Simulation summary

compound; symmetry; system; functional; remark; result
CuCsC2; P4_2/mmc; phosphorus dopant on a carbon site, substitution level 1/16; PBEsol; -; "net spin moment of the cell 1 μB; largest spin moment on one atom 0.212 μB"
rock-salt neptunium nitride; -; hafnium dopant on a neptunium site, substitution level 1/16; HSE06; -; "net spin moment of the cell 51.18 μB; largest spin moment on one atom 2.889 μB"
SrKBrI2; Cmcm; sulfur dopant on a bromine site, x_S = 16.7%; r2SCAN; -; "net spin moment of the cell 1 μB; largest spin moment on one atom 0.784 μB"
FeYC; P4_2/mmc; strontium dopant on an yttrium site, substitution level 1/8; BLYP; doubtful; net spin moment of the cell 8.895 μB
ZnCd2S2Te; P3m1; indium dopant on a cadmium site (site 4 of 4), x_In = 6.25%; HSE03; doubtful: a missing or small moment may come from starting with too little spin, or none; "net spin moment of the cell 0.000 μB; largest spin moment on one atom 0.000 μB"
GaAl3N4; P3m1; neutral nitrogen-site vacancy (site 4 of 4), supercell size: 32 atoms; SCAN; doubtful; "net spin moment of the cell 0.188 μB; largest spin moment on one atom 0.013 μB"
cesium tetrachloroaluminate (CsAlCl4); Pnma; sulfur dopant on a chlorine site (site 1 of 3), substitution level 1/32; PBEsol; -; "net spin moment of the cell 1 μB; largest spin moment on one atom 0.507 μB"
Ru2CaBaO8; P-1; chlorine dopant on an oxygen site (4-fold site), substitution level 1/24; mTASK; -; "net spin moment of the cell 11 μB; largest spin moment on one atom 1.182 μB"
ZrV2O7; Pa-3; Y substituting for Zr, 1 in 4; LDA+U; -; "net spin moment of the cell 0.995 μB; largest spin moment on one atom 0.057 μB"
lithium cobalt phosphate (LiCoPO4); C2/c; neutral phosphorus-on-cobalt antisite defect, supercell size: 42 atoms; PBEsol; -; "net spin moment of the cell 14 μB; largest spin moment on one atom 2.457 μB"
gadolinium vanadate (GdVO4); I4_1/amd; yttrium dopant on a gadolinium site, substitution level 1/6; r2SCAN; -; "net spin moment of the cell 35 μB; largest spin moment on one atom 6.751 μB"
Ba3SiO5; I4/mcm; Li substituting for Si, 1 in 4; PBEsol; -; "net spin moment of the cell 3 μB; largest spin moment on one atom 0.428 μB"
AgRb2Cl7; C2/m; neutral chlorine-site vacancy (next to 2 Cl), supercell size: 40 atoms; HSE06; -; "net spin moment of the cell 1 μB; largest spin moment on one atom 0.427 μB"
Cu2ZnSnS4; I-42m; Fe substituting for Sn, 1 in 4; r2SCAN; -; "net spin moment of the cell 4.001 μB; largest spin moment on one atom 3.587 μB"
Fe3Al; Fm-3m; neutral Al-on-Fe antisite (next to 8 Fe), 32-atom cell; HSE06; -; "net spin moment of the cell 61.5 μB; largest spin moment on one atom 2.970 μB"
TiSc2O5; Cmc2_1; hafnium dopant on a scandium site (site 1 of 2), substitution level 1/12; PBEsol; doubtful; "net spin moment of the cell 0.342 μB; largest spin moment on one atom 0.229 μB"